DFT results

Calculations on a neutral vacancy on the Ti sublattice (site 2 of 2) in Ti$_2$NbTa$_2$C$_5$ in Cm, No. 8 (30-atom supercell, referenced to the pure elements) with DFT-PBEsol (remark: doubtful: it includes the strain energy of another functional's geometry) yield a ΔE$_f$ of 6.59 eV.
With DFT (LDA), we obtain for an atomically thin sheet of BiSbSe$_3$ in R3m, No. 160 (N = 2 layers) (remark: doubtful) an electron affinity χ of 5.31 eV.
Calculations on a (001)-oriented orthorhombic lanthanum titanium trioxide surface in Pnma, No. 62 (5.5-Å-thick slab) with DFT-PBEsol yield a density of electronic states g(E) within roughly 0.2 eV on either side of the Fermi level of 0.539 states/eV per atom.
With WC, we obtain for Cu$_2$ZrP$_2$ in P$\bar{3}$m1, No. 164 a calculated E$_g$ of 0.00 eV.
Calculations on a (010)-oriented FeCoB$_2$ surface in Amm2, No. 38 (7.2-Å-thick slab) with DFT-PBE yield an electron work function of 4.76 eV.
With PET-OMat-S (machine-learned potential), we obtain for GaAl$_2$AsSb$_2$ in P3m1, No. 156 a K$_0$ of 52 GPa.
With DFT-PBEsol, we obtain for Ag3Rh in Pm-3m an E$_{form}$ of 0.23 eV per atom.
With HSE03, we obtain for an atomically thin sheet of ordered GaSe$_{0.25}$S$_{0.75}$ in Cm, No. 8 (1 monolayer) (remark: doubtful) an electron affinity χ of 3.43 eV.
With DFT-PBEsol, we obtain for a (110)-oriented AgCu$_2$Al$_3$ surface in P2/m, No. 10 (4.8-Å-thick slab) a calculated E$_g$ of 0.00 eV.
With PET-OMat-S (machine-learned potential), we obtain for trigermanium tetranitride (Ge$_3$N$_4$) in I$\bar{4}$3d, No. 220 an E$_{form}$ of -0.05 eV per atom. As measured, Ge3N4 (phase not stated) has a formation enthalpy of -61.9 kJ/mol (298 K).
With DFT-r2SCAN, we obtain for a neutral vacancy on the Lu sublattice in lutetium orthoarsenate (LuAsO$_4$) in I4$_1$/amd, No. 141 (48-atom supercell) a net μ$_{spin}$ per cell of 3 μB and a largest on-site spin moment of 0.251 μB.
With DFT (LDA), we obtain for an atomically thin sheet of ordered W$_{0.5}$Mo$_{0.5}$Te$_2$ in Cm, No. 8 (N = 3 layers) (remark: doubtful) an ionization potential of 4.93 eV.
Calculations on dicobalt boride (Co$_2$B) in I4/mcm, No. 140 with DFT-PBE yield a lattice constant a of 4.949 Å, a lattice parameter c of 4.254 Å, a crystal density of 8.204 g/cm^3, an avg. NN distance r$_{NN}$ of 2.126 Å and a shortest interatomic contact of 2.126 Å. Experiment gives Co2B (I4/mcm) a = 5.015, c = 4.22 Å (tetragonal) and a density of 8100 kg/m³.
With MEAM (force field), we obtain for the (10-10) surface of FePd in P63/mmc (9.2 Å film) a surface energy σ of 1.83 J/m^2.
With DFT-PBE, we obtain for a film with its surfaces parallel to the (001) planes of titanium(IV) carbide (TiC) (approx. thickness 9 Å, Zr instead of the outermost Ti) an electron work function of 3.55 eV.
With DFT-PBE, we obtain for a neutral vacancy on the Si sublattice in ordered Sn$_{0.25}$Ge$_{0.625}$Si$_{0.125}$ in R3m, No. 160 (32-atom supercell) a density of electronic states g(E) within roughly 0.4 eV on either side of the Fermi level of 0.238 states/eV per atom.
Calculations on a film with its surfaces parallel to the (110) planes of iron rhodium (FeRh) (approx. thickness 10 Å, In instead of the outermost Fe) with DFT-PBEsol yield a net magnetic moment μ of 1.29 μB per atom.
Calculations on a (110)-oriented RuRh$_2$CoAl$_4$ surface in P4mm, No. 99 (4.2-Å-thick slab) with DFT-PBEsol yield a surface energy σ of 2.45 J/m^2.
Calculations on a (0001)-oriented α-quartz silicon(IV) oxide surface (18.4-Å-thick slab) with DFT-PBE yield an extent of the slab's atomic coordinates along the surface normal of 17.68 Å and a shortest interatomic contact of 1.533 Å.
Calculations on a F substitutional on O (site 1 of 3) in ordered Ge$_{0.25}$Si$_{0.75}$O$_2$ in C2/m, No. 12 (site fraction 1/24) with DFT-PBEsol yield a lattice constant a of 8.544 Å, a lattice constant b of 5.519 Å, a lattice parameter c of 4.292 Å, an average distance from the dopant site to its 3 nearest neighbors of 1.958 Å and a per-atom volume change ΔV/V$_0$ of 2.402 %.
Calculations on a (100)-oriented Li$_2$AuNiO$_4$ surface in I$\bar{4}$m2, No. 119 (4.3-Å-thick slab) with DFT-PBE (remark: doubtful) yield a density of electronic states g(E) within roughly 0.2 eV on either side of the Fermi level of 0.300 states/eV per atom.
Calculations on the (110) facet of zinc telluride (ZnTe) (17.2-Å-thick slab) with DFT-PBEsol yield an electron affinity χ of 3.55 eV. Experiment gives ZnTe (F-43m) an electron affinity of 3.5 eV (300 K).
Calculations on a N substitutional on O (site 3 of 4) in LaAgHf$_2$O$_6$ in Pmn2$_1$, No. 31 (site fraction 1/24) with DFT-PBE yield an energy of substitution of 4.90 eV.
With DFT-PBEsol, we obtain for a Co substitutional on Cu in NiCu in P$\bar{6}$m2, No. 187 (x_Co = 8.33%) a density of electronic states g(E) within roughly 0.4 eV on either side of the Fermi level of 1.109 states/eV per atom, a DOS spin polarization near E$_F$ of -35.01 % and a net μ$_{spin}$ per cell of 4.961 μB.
Calculations on a sheet of La2PI2 in P-3m1 (3 layers) with PBE+D3(BJ) (remark: doubtful) yield a cleavage energy E$_{cl}$ of 0.24 J/m^2.
Calculations on an atomically thin sheet of HfSeTe in P3m1, No. 156 (1 monolayer) with DFT (LDA) yield a density of electronic states g(E) within roughly 0.2 eV on either side of the Fermi level of 0.213 states/eV per atom.
Calculations on the (10-10) surface of SiC in P63/mmc (5.0 Å film) with DFT-PBE yield a surface energy σ of 2.58 J/m^2. Measurements on SiC (phase not stated) find a mean surface energy of 2.8 J/m² (ceramic).
Calculations on Mg4Zn3CdTe8 in R3m with DFT-PBEsol yield a stiffness matrix element C33 of 71.05 GPa, a stiffness matrix element C44 of 12.64 GPa, a highest phonon frequency at q = 0 for the cell used in the calculation of 280.5 cm-1 and an energy relative to the composition-weighted average of MgCdTe$_2$ and MgZnTe$_2$ in their R3m forms of 1.565 meV atom⁻¹.
With DFT-PBE, we obtain for a Bi substitutional on Si (site 2 of 5) in SnSi$_5$C$_6$ in P3m1, No. 156 (site fraction 1/20) (remark: doubtful) a net μ$_{spin}$ per cell of 0.250 μB and a largest on-site spin moment of 0.014 μB.
Calculations on a (001)-oriented cristobalite-type germanium oxide surface in P4$_1$2$_1$2, No. 92 (7.3-Å-thick slab) with revPBE (remark: doubtful: it includes the strain energy of another functional's geometry) yield a surface energy σ of 1.30 J/m^2.
Calculations on a (100)-oriented tetragonal perovskite strontium hafnium oxide surface (5.7-Å-thick slab) with DFT-PBEsol yield an ionization potential of 5.34 eV.
With DFT-PBE, we obtain for the (11-20) surface of NiAl in R-3m (6.8 Å film) a density of electronic states g(E) within roughly 0.2 eV on either side of the Fermi level of 0.694 states/eV per atom.